DFT results

A sheet of W2NbS4Se2 (Cm) (2 layers) was studied in optB88-vdW (remark: doubtful: it includes the strain energy of another functional's geometry), where its cleavage energy equals 0.4 J/m².
A two-dimensional (2D) nanosheet of BiClNb (P3m1) (layer count 2) was studied in PBE+D3(BJ), where its cleavage energy equals 0.5 J/m².
Within PBE+rVV10L, a two-dimensional (2D) nanosheet of GeP (C2/m) (1L nanosheet) (remark: doubtful: it includes the strain energy of another functional's geometry) is found to have a cleavage energy of 0.5 J/m².
Within PET-OMat-S+D3(BJ) (machine-learned potential), a two-dimensional (2D) nanosheet of HfS$_2$Se$_2$Sn (Pm) (layer count 2) is found to have a cleavage energy of 0.4 J/m².
Within rev-vdW-DF2, a two-dimensional (2D) nanosheet of ordered W$_{0.5}$Mo$_{0.5}$SSe (Pm) (1L nanosheet) is found to have a cleavage energy of 0.4 J/m².
A two-dimensional (2D) nanosheet of InSbTe$_3$ (R3m) (layer count 3) was studied in PBE+D3(BJ), where its cleavage energy equals 0.5 J/m².
A two-dimensional (2D) nanosheet of rhombohedral In$_2$S$_4$Zn (R3m) (1L nanosheet) was studied in PBE+D3(BJ), where its cleavage energy equals 0.6 J/m².
Within SevenNet-0+D3(BJ) (machine-learned potential), a two-dimensional (2D) nanosheet of Sb$_2$Se$_3$ (Pnma) (1L nanosheet) is found to have a cleavage energy of 0.5 J/m².